DFT results

ScHfTaO₆(100) surface (P4₂nm), 4.8 Å thick layer by HSE06 → calculated energy gap 5.6 eV
rocksalt GaN (Fm3̄m), Ru replacing Ga, substitution level 1/16 by r2SCAN+D3(BJ)-ATM → net spin magnetic moment per cell 1 μB, maximum local spin moment 0.654 μB
TiRuCoAl(110) surface (F4̄3m), 8.3 Å thick layer by PBEsol → density of states within about 0.2 eV of the Fermi energy 0.558 states/eV per atom
Y₃PtIn₅(101̄0) surface (P6̄2m), 12.8 Å thick layer by r2SCAN+SOC → density of states within about 0.2 eV of the Fermi energy 0.481 states/eV per atom
ordered PbS₀.₄Se₀.₆ (C2/m), neutral Cu interstitial, supercell size: 30 atoms, reference: pure elements by mBEEF (remark: doubtful: it includes the strain energy of another functional's geometry) → E_f 1.6 eV
BaMg₂O₃(100) surface (Immm), 5.3 Å thick layer by HISS → calculated minimum direct band gap 3.829 eV
La₃MnGaSe₇ (P6₃), Cl replacing Se (site 2 of 3), substitution level 1/28 by r2SCAN (remark: not the ground state) → energy of substitution 0.2 eV
HgZn₂Te₃(100) surface (I4̄m2), 6.6 Å thick layer by HSE06 → calculated energy gap 2.0 eV
BaCa3Mg4P4H4 (I4mm) by HSE06 → enthalpy of formation -0.8 eV atom⁻¹
Zr₃Co₈In (P3m1) by r2SCAN → density of states within about 0.4 eV of the Fermi energy 0.979 states/eV per atom, spin polarisation near the Fermi level -43.19 %, maximum local spin moment 1.731 μB
Hf6VAs2 (P31m), Ta substituting for Hf (12-fold site), 1 in 18 by optB88-vdW → density of states within about 0.4 eV of the Fermi energy 0.750 states/eV per atom
PtNiZn₃(010) surface (C2/c), 13.6 Å thick layer by PBEsol → workfunction 3.9 eV
SiS₂, Ga replacing Si in a sheet, 6.25% Ga doping by HSE06 (remark: doubtful: the run may have ended in a false, metastable or unconverged electronic or spin state) → conduction band minimum below the vacuum level 6.8 eV
NbRhAs₂ (Pnma) by HSE06 → density of states within about 0.4 eV of the Fermi energy 0.352 states/eV per atom
MgFeRhPt (F4̄3m), neutral Rh on the Mg site, supercell size: 32 atoms by PBEsol → average displacement of first-nearest-neighbor atoms away from the defect site 0.044 Å, maximum host-atom displacement Δr_max 0.080 Å
PtPd8Sn2, (001) film, about 12 Å thick (on the ordered crystal's own axes), with Au for the outermost Pd by HSE12s (remark: doubtful) → density of states within about 0.2 eV of the Fermi energy 0.433 states/eV per atom
Mg2Au4Sn (C2/m) by HISS → density of states within about 0.4 eV of the Fermi energy 0.245 states/eV per atom
SrYPb₆ (Fm3̄m), neutral Sr on the Y site, supercell size: 32 atoms by LAK → density of states within about 0.4 eV of the Fermi energy 0.398 states/eV per atom
La₃Ni₇Cu₂(100) surface (C2/m), 8.2 Å thick layer by r2SCAN → workfunction 3.4 eV
ScCoTiSi₂(010) surface (C2/m), 7.7 Å thick layer by HSE06 → calculated energy gap 0.0 eV
ZrTi3N (Pm-3m), neutral Ti-on-Zr antisite, 35-atom cell by HSE06 → density of states within about 0.4 eV of the Fermi energy 0.741 states/eV per atom
CuAl7 (Fm-3m), neutral Cu-on-Al antisite (next to 10 Al and 2 Cu), 64-atom cell by HSE06 → density of states within about 0.4 eV of the Fermi energy 0.319 states/eV per atom
SiSe₂ (P4̄m2), freestanding sheet, 2-layer slab by rVV10 → hole effective mass (harmonic mean over directions) 0.530 m_e
InAlAsSb (P3m1) by SevenNet-l3i5 (machine-learned potential) → atomic volume 30 Å3/atom